1. 6H-ZnSe (10-10), ZnSe-terminated, with ZnSe beneath, from the bulk band edges: r2SCAN valence band maximum below the vacuum level 6.18 eV; vs expt.: ZnSe (F-43m): ionisation energy 6.7 eV (approximate value)